Simulation summary

Calculations on SiC3 (#115) with revPBE (remark: doubtful: the cell and its end members may not have kept one structure) yield a mixing energy relative to Si and C in the Fd-3m structure of 401.1 meV/atom.
With LDA, we obtain for Si5C3 (#215) a mixing energy relative to Si and C in the Fd-3m structure of 157.4 meV/atom.